DFT results

bare copper(111), bis(N,N'-diisopropylacetamidinato)manganese adsorbed, A = 1.48 nm² per cell by r²SCAN+rVV10 (remark: crowded by its periodic images; the adsorbed molecule has a nearly broken bond) → d(N_ads–Cu_surf), shortest 2.01 Å, d(Mn_ads–Cu_surf), shortest 2.54 Å, maximum Mn-N bond strain in the molecule on adsorption 68 %, net Bader charge of the adsorbed molecule -0.02 e